Simulation summary

| compound | space group | case | theory | remark | result |
|---|---|---|---|---|---|
| AlGa2In2P5 | No. 44 | - | r2SCAN meta-GGA | - | lowest optical phonon frequency at Γ (imaginary shown as negative) 64.39 cm-1 |
| BaBrO | No. 12 | - | rVV10 | - | lowest optical phonon frequency at Γ (imaginary shown as negative) 57.63 cm-1 |
| AuCuF6 | No. 148 | under +4.5% shear between [0001] and [11-20] | PET-MAD-S 1.6 (machine-learned potential) | - | lowest optical phonon frequency at Γ (imaginary shown as negative) 87.83 cm-1 |
| BaH6Ir | No. 166 | - | HSE06 hybrid DFT | - | lowest optical phonon frequency at Γ (imaginary shown as negative) -2511 cm-1 |
| CsKIn2O2 | Cm | - | GGA-PBEsol | - | lowest optical phonon frequency at Γ (imaginary shown as negative) 54.73 cm-1 |
| HO4Rb3Se | No. 215 | fixed Cs3SeO4H cell | DFT-LDA | - | lowest optical phonon frequency at Γ (imaginary shown as negative) 50.64 cm-1; direction-averaged optical dielectric constant 2.581; direction-averaged n(0) 1.607; birefringence Δn (ne − no) 0.000 |
| Fe2MnTi3 | No. 123 | - | PET-OMat-S (machine-learned potential) | - | lowest optical phonon frequency at Γ (imaginary shown as negative) 112.8 cm-1 |
| As2B4PSb | No. 25 | -0.5% (100) biaxial strain | r2SCAN meta-GGA | - | lowest optical phonon frequency at Γ (imaginary shown as negative) 126.1 cm-1; average lattice thermal conductivity at room temperature 223.7 W/m-K; mean phonon thermal conductivity κph at room temperature, excluding phonon-isotope scattering 264.8 W/m-K |
| YZnGa2 | P4/mmm | - | GGA-PBEsol | - | lowest optical phonon frequency at Γ (imaginary shown as negative) 79.50 cm-1 |
| Ag2CdS4Sn | No. 121 | - | r2SCAN meta-GGA | - | lowest optical phonon frequency at Γ (imaginary shown as negative) 35.62 cm-1 |
| AuNaORb2 | No. 123 | - | vdW-DF3-opt2 | doubtful | lowest optical phonon frequency at Γ (imaginary shown as negative) -33.78 cm-1 |
| Mo2PSi | No. 99 | - | PET-OMat-S (machine-learned potential) | - | lowest optical phonon frequency at Γ (imaginary shown as negative) 189.3 cm-1 |
| MgHfPtPd | F-43m | - | GGA-PBEsol | - | lowest optical phonon frequency at Γ (imaginary shown as negative) 92.49 cm-1 |
| platinum monoboride | No. 194 | - | rev-vdW-DF2 | - | lowest optical phonon frequency at Γ (imaginary shown as negative) 109.5 cm-1 |
| In2Pd3W | No. 123 | - | HSE06 hybrid DFT | - | lowest optical phonon frequency at Γ (imaginary shown as negative) 64.65 cm-1 |
| ZB indium phosphide | - | +1% (110) biaxial strain | DFT-LDA | - | lowest optical phonon frequency at Γ (imaginary shown as negative) 299.5 cm-1 |
| Mn2CoIn | F-43m | -1.5% biaxial strain in the (111) plane | CHGNet 0.3.0 (machine-learned potential) | not the ground state | lowest optical phonon frequency at Γ (imaginary shown as negative) 135.8 cm-1 |
| AuGeTe4 | C2/m | -2.4% biaxial strain in the (010) plane | r2SCAN meta-GGA | - | lowest optical phonon frequency at Γ (imaginary shown as negative) 26.77 cm-1 |
| CaEuLa2Mg2 | No. 139 | - | MACE-MPA-0 (machine-learned potential) | - | lowest optical phonon frequency at Γ (imaginary shown as negative) 50.35 cm-1 |
| CaAlNO | Pmc21 | - | r²SCAN+D3(BJ)-ATM | - | lowest optical phonon frequency at Γ (imaginary shown as negative) 130.1 cm-1; direction-averaged optical dielectric constant 3.922; direction-averaged n(0) 1.980 |
| CIN | No. 160 | at a pressure of 4 GPa | r²SCAN+D3(BJ) | - | lowest optical phonon frequency at Γ (imaginary shown as negative) 177.3 cm-1 |
| MoTe8W3 | No. 187 | - | r²SCAN+rVV10 | - | lowest optical phonon frequency at Γ (imaginary shown as negative) 15.10 cm-1 |
| YNi2GeAs | I4mm | on the lattice of YNi2GeP | PET-OMat-S (machine-learned potential) | - | lowest optical phonon frequency at Γ (imaginary shown as negative) 77.43 cm-1 |
| Cu2MoRu3 | No. 123 | - | PET-MAD-S 1.6 (machine-learned potential) | - | lowest optical phonon frequency at Γ (imaginary shown as negative) 64.79 cm-1 |
| LiO | P42/mnm | - | BLYP | - | lowest optical phonon frequency at Γ (imaginary shown as negative) 132.8 cm-1 |
| CuInS4Si | No. 82 | +1% (001) biaxial strain | r2SCAN meta-GGA | - | lowest optical phonon frequency at Γ (imaginary shown as negative) 83.93 cm-1; direction-averaged optical dielectric constant 6.231; direction-averaged n(0) 2.496 |
| GaSc4N5 | Imm2 | - | r2SCAN meta-GGA | - | lowest optical phonon frequency at Γ (imaginary shown as negative) 109.6 cm-1; direction-averaged optical dielectric constant 6.073; direction-averaged n(0) 2.464 |
| SrNiSeO6 | P312 | - | HSE06 hybrid DFT | - | lowest optical phonon frequency at Γ (imaginary shown as negative) 125.1 cm-1 |
| gamma-nitrogen (N) | - | - | PBEsol+D3(BJ) | - | lowest optical phonon frequency at Γ (imaginary shown as negative) 30.51 cm-1 |
| Cl5Cs2ISn | No. 107 | - | GGA-PBEsol | - | lowest optical phonon frequency at Γ (imaginary shown as negative) 25.65 cm-1; direction-averaged optical dielectric constant 3.269; direction-averaged n(0) 1.808 |
| CuHgInTe3 | No. 8 | - | PET-OMAD-S (machine-learned potential) | - | lowest optical phonon frequency at Γ (imaginary shown as negative) 25.01 cm-1; average lattice thermal conductivity at room temperature 1.621 W/m-K; mean phonon thermal conductivity κph at room temperature, excluding phonon-isotope scattering 1.626 W/m-K |
| MnIn2S2Se2 | P1 | - | GGA-PBEsol | - | lowest optical phonon frequency at Γ (imaginary shown as negative) 66.68 cm-1 |